1. Cu(001)/M′-fergusonite-type YTaO₄(−111) interface: r²SCAN+rVV10 (remark: this method failed a lab check: a work of adhesion's change between two substrates) interface separation energy 0.92 J m-2, work of adhesion (lesser of the work of separation and twice the metal surface energy) 0.92 J m-2, angle of contact 123 deg
2. Ni(111) on SrO(001) (rock salt structure): r²SCAN+rVV10 (remark: this method failed a lab check: a work of adhesion's change between two substrates) interface separation energy 0.97 J m-2, work of adhesion (lesser of the work of separation and twice the metal surface energy) 0.97 J m-2, angle of contact 128 deg
3. hexagonal WN(0001)/hexagonal CdSe(10-10): r²SCAN+rVV10 (remark: this method failed a lab check: work of separation) work of separation per unit area 1.97 J m-2
4. tetragonal Mo₃B₂(100)/trigonal BaZnO₂(01-12): r²SCAN+rVV10 (remark: this method failed a lab check: work of separation) work of separation per unit area 2.63 J m-2
5. zinc-blende BeTe(110) grown on tetragonal CuGaSe₂(110): r²SCAN+rVV10 (remark: this method missed its lab check) conduction band offset Ec(BeTe) − Ec(CuGaSe₂) 1.40 eV
6. HfGe/SiGe(100) contact: r²SCAN with HSE06 band edges φBn 0.61 eV, φBp 0.43 eV
7. PdSn3 on 6H-SiC(0001): r²SCAN interfacial energy 1.61 J m-2
8. P63/mmc C(0001) on Pnnm FeP2(010): r²SCAN+rVV10 shortest film–substrate distance 3.30 Å, interface dipole potential -1.18 eV
9. CaSi/InGaAs₂(110) contact: r²SCAN with HSE06 band edges (remark: this method failed a lab check: a barrier's change between two contacts on one III–V crystal; this method failed a lab check: a barrier's change between two nitrides or other such compounds on Si or Ge) φBn -0.39 eV, φBp 0.91 eV
10. hexagonal Ru(10-10)/ferroelectric orthorhombic ZrO₂(100) stack: r²SCAN+rVV10 with HSE06 band edges (remark: this method failed a lab check: a barrier's change between two metals on one substrate) φBn 1.68 eV, φBp 3.82 eV
11. CsCl-type ThTe(100)/tetragonal WO₃(001): r²SCAN+rVV10 (remark: this method failed a lab check: work of separation) work of separation per unit area 4.24 J m-2
12. TiN on InP(001): r²SCAN interfacial energy 1.42 J m-2
13. cubic CdS(100) grown on cubic CdSe(100), fit 4: r²SCAN+rVV10 (remark: this method missed its lab check) conduction band offset Ec(CdS) − Ec(CdSe) 0.16 eV
14. TiN(001) on SrO(001) (rock salt structure): r²SCAN+rVV10 interfacial distance 2.45 Å
15. bilayer Nb₂PdTe₆: r²SCAN+rVV10 (remark: this method failed a lab check: work of separation) separation energy per unit area 0.363 J m-2
16. β-Al0.75Ga1.25O3/β-Ga2O3 on β-Al0.75In0.25GaO3(010): a dielectric-dependent hybrid+SOC conduction band offset Ec(β-Ga₂O₃) − Ec(β-Al₀.₇₅Ga₁.₂₅O₃) -0.753 eV, theoretical Eg(β-Al₀.₇₅Ga₁.₂₅O₃) 5.786 eV, theoretical Eg(β-Ga₂O₃) 5.050 eV
17. YSe on c-BN(110): r²SCAN with HSE06 band edges (remark: this method failed its lab check) φBn 2.08 eV, φBp 3.70 eV
18. Pmn21 Ag3PS4(010) on I4/mcm RbN3(100): r²SCAN+rVV10 work of separation per unit area 0.39 J m-2, shortest film–substrate distance 2.44 Å, interface dipole potential 1.36 eV
19. tetragonal CdZnTe₂(112) [zincblende (110)] grown on rhombohedral ZrCl₂(0001): r²SCAN+rVV10 with HSE06 band edges valence band offset Ev(CdZnTe₂) − Ev(ZrCl₂) -0.90 eV, conduction band offset Ec(CdZnTe₂) − Ec(ZrCl₂) -0.74 eV
20. platinum contact on GaAs, Pt(001)/GaAs(001), with sulfur on the arsenic site at the interface, 0.78×10¹⁴ per cm²: r²SCAN (remark: the reference site may not be converged; an idealized interface; this method failed its lab check on Si and Ge) segregation energy from bulk GaAs -1.09 eV
21. In₀.₃₇₅Al₀.₃₁₂₅Ga₀.₃₁₂₅As/AlGaAs (93.75% Al) heterostructure, pseudomorphic on GaP₀.₅₆₂₅Sb₀.₄₃₇₅(001): HSE06+SOC conduction band offset Ec(Al₀.₉₃₇₅Ga₀.₀₆₂₅As) − Ec(In₀.₃₇₅Al₀.₃₁₂₅Ga₀.₃₁₂₅As) 0.209 eV, valence band offset Ev(In₀.₃₇₅Al₀.₃₁₂₅Ga₀.₃₁₂₅As) − Ev(Al₀.₉₃₇₅Ga₀.₀₆₂₅As) 0.381 eV, theoretical Eg(In₀.₃₇₅Al₀.₃₁₂₅Ga₀.₃₁₂₅As) 1.298 eV, theoretical Eg(Al₀.₉₃₇₅Ga₀.₀₆₂₅As) 1.888 eV
22. GaN/AlGaN (12.5% Al) heterostructure, pseudomorphic on ZnO(0001): HSE06+SOC conduction band offset Ec(Al₀.₁₂₅Ga₀.₈₇₅N) − Ec(GaN) 0.147 eV, theoretical Eg(GaN) 3.036 eV, theoretical Eg(Al₀.₁₂₅Ga₀.₈₇₅N) 3.247 eV
23. perovskite PrScO₃(001) grown on cubic PbS(110): r²SCAN+rVV10 with HSE06 band edges (remark: 4f levels left out) valence band offset Ev(PrScO₃) − Ev(PbS) -2.12 eV
24. CsCl-type YbIn(110)/monoclinic TaAs₂(100): r²SCAN+rVV10 work of separation per unit area 2.15 J m-2, shortest film–substrate distance 2.66 Å, ΔΦ (YbIn relative to TaAs₂) -1.39 eV